Simulation summary

HSE06 on r2SCAN geometries gives an In atom (with a share of the trapped electrons; neighbours O at 2.18, 2.19, 2.24 and 2.33 Å; nearest metal In at 3.14 Å; 2.86 Å from the defect) at interstitial H (charge -1; as a hydroxyl; nearest metals Zn at 2.3 Å, In at 2.5 Å, In at 2.7 Å, In at 2.8 Å and In at 2.9 Å) in amorphous indium zinc oxide with an atomic In:Zn ratio of 2:1 (remark: such values missed their lab check, which had only other elements; a learned potential made the glass; it may ionize in a larger cell; metals trap two of the electrons, and in HSE06 such forms are almost never as stable as charge +1) a QCC C_Q for In-115 of 304 MHz and an EFG tensor asymmetry of 0.59.
DFT-r2SCAN predicts that an In atom (bonded to 5 O and 1 H; to 6 O without the defect; 2.18 Å from the defect) at an O vacancy holding one H (charge +1; as H on metal; the missing O was bonded to 3 In and 1 Ga; nearest metals Ga at 2.0 Å, In at 2.1 Å, In at 2.2 Å, In at 2.4 Å and In at 3.6 Å) in amorphous indium gallium oxide with an atomic In:Ga ratio of 3:1 (remark: such values missed their lab check, which had only other elements; a learned potential made the glass) has a QCC C_Q for In-115 of 221 MHz and an EFG tensor asymmetry of 0.29.
LAK on r2SCAN geometries predicts that an In atom (neighbours O at 2.08, 2.16, 2.17, 2.23 and 2.27 Å; nearest metal Ga at 2.93 Å; 3.03 Å from the defect) at an O vacancy (charge +2; the missing O was bonded to 1 In, 1 Ga and 1 Zn; nearest metals Ga at 1.9 Å, Zn at 2.1 Å, In at 3.0 Å, In at 3.1 Å and In at 3.4 Å) in a-InGaZnO (In:Ga:Zn = 1:2:1) (remark: such values missed their lab check, which had only other elements; a learned potential made the glass; the structure isn't a minimum in HSE06; includes a lasting rearrangement of the glass) has a QCC C_Q for In-115 of 298 MHz and an EFG tensor asymmetry of 0.63.
DFT-r2SCAN predicts that an In atom (bonded to 6 O at 2.14 to 2.48 Å) in a-InGaZnO (In:Ga:Zn = 4:1:1) (quenched sample no. 7, free of defects) (remark: such values missed their lab check, which had only other elements; a learned potential made the glass) has a QCC C_Q for In-115 of 181 MHz and an EFG tensor asymmetry of 0.72.